Computed values

Q: What does HSE06 give for GdGa₂ (101̄1) (P6/mmm) (10.8-Å-thick slab)?
A: The work function is 3.96 eV.

Q: What does BEEF-vdW give for Mn₃Co₅Ni₂ (110) (P4/mmm) (5.2-Å-thick slab) (remark: not the ground state)?
A: The density of states within about 0.2 eV of the Fermi level is 1.094 states/eV per atom, the spin polarisation near the Fermi level is -56.14 % and the largest spin moment on one atom is 3.851 μB.

Task: estimate the r2SCAN result for substitutional Hg on the Au site (Hg_Au) in RhPt₆Au (P4/mmm) (1 of 4 replaced).
Answer: density of states within about 0.4 eV of the Fermi level 1.379 states/eV per atom

Task: estimate the PBEsol result for Zr substituting for Sc in Sc3RhGa3Si2 (P31m) (1 in 9).
Answer: substitution energy 0.25 eV

Task: estimate the PBEsol result for La₃N₂S (P3̄m1).
Answer: volume 20.1 Å³ per atom

Q: What does AM05 give for SrCa₅Zn₄Ga₂ (P3m1)?
A: The density of states within about 0.4 eV of the Fermi level is 0.583 states/eV per atom.

Q: What does PBEsol give for Ru₄NiSi₅ (C2/m)?
A: The volume is 12.1 Å³ per atom.

Q: What does r²SCAN+SOC give for substitutional Cd on the Au site (Cd_Au) (next to 3 In and 6 Lu) in LuAuIn (P31m) (1 of 9 replaced)?
A: The density of states within about 0.4 eV of the Fermi level is 0.267 states/eV per atom.

Task: estimate the DD-RSH-CAM result for Ca2Al2O5 (Ima2).
Answer: calculated widest gap near the Fermi level 7.182 eV and calculated gap between filled and empty levels 7.182 eV

Task: estimate the r2SCAN result for Ag4Al5 (C2/m).
Answer: lattice constant a 9.136 Å, lattice constant b 3.078 Å and lattice constant c 11.26 Å

Task: estimate the HSE06 result for the (100) surface of HfGaAl (P4/nmm) (5.8 Å film).
Answer: calculated band gap 0.00 eV

Task: estimate the r2SCAN result for the (10-10) surface of Zr3Ni4Si2 (P-62m) (21.8 Å film).
Answer: mean distance to the nearest neighbour 2.445 Å, distance between the film's outermost nuclei 20.50 Å and shortest distance between two atoms 2.389 Å

Task: estimate the HSE12s result for neutral interstitial C (Cᵢ) in Mo₇Ag (P4/mmm) (supercell size: 32 atoms).
Answer: density of states within about 0.4 eV of the Fermi level 0.615 states/eV per atom

Task: estimate the PBEsol result for substitutional Se on the S site (Se_S) (site 1 of 2) in GaAlS₃ (R32) (1 of 24 replaced).
Answer: substitution energy 0.50 eV

Task: estimate the HSE12 result for the (11-20) surface of Mg2Cd3SeTe4 (R3m) (9.0 Å film).
Answer: ionization potential 6.24 eV

Q: What does LDA give for Bi substituting for Ca in Ca3N2 (R-3c) (1 in 18)?
A: The calculated gap between filled and empty levels is 0.035 eV.

Q: What does HISS give for Co₃Pt₄Ni (I4/mmm)?
A: The calculated band gap is 0.00 eV.

Task: estimate the HISS result for GaAlPSb (010) (Cm) (10.2-Å-thick slab).
Answer: electron affinity 3.77 eV

Experiment gives undoped Cu2ZnSnSe4 (I-4) a band gap of 1.05 eV (single crystal, electrolyte electroreflectance).
Q: What does HSE06 give for substitutional vanadium on the Cu site in stannite-type CZTSe (1 of 8 replaced) (remark: doubtful: the moment doesn't fit the electron count, so bands are partly filled on this k-mesh)?
A: The calculated widest gap near the Fermi level is 0.479 eV, the calculated gap between filled and empty levels is 0.000 eV, the net spin moment of the cell is 3.25 μB and the largest spin moment on one atom is 2.488 μB.

Task: estimate the HSE06 result for Ag₄Al₃ (100) (Immm) (4.6-Å-thick slab) (remark: doubtful: it includes the strain energy of another functional's geometry).
Answer: surface energy 1.04 J/m²

Task: estimate the HSE06 result for substitutional S on the N site (S_N) (site 2 of 5) in In₃Ga₂N₅ (Cm) (1 of 15 replaced).
Answer: calculated widest gap near the Fermi level 0.591 eV and calculated gap between filled and empty levels 0.000 eV

Task: estimate the HSE06 result for CuGaSTe (010) (Cc) (8.0-Å-thick slab).
Answer: ionization potential 5.80 eV

Task: estimate the MS-PBEl result for substitutional Se on the Si site (Se_Si) in antifluorite magnesium silicide (1 of 16 replaced) (remark: doubtful: the moment doesn't fit the electron count, so bands are partly filled on this k-mesh).
Answer: calculated gap between filled and empty levels 0.000 eV

Q: What does MACE-MPA-0 (machine-learned potential) give for neutral Sc on the Ni site (Sc_Ni) in Sc₃NiCu₂ (Cmmm) (vs. pure elements, 24 atoms/cell)?
A: The formation energy is 2.05 eV.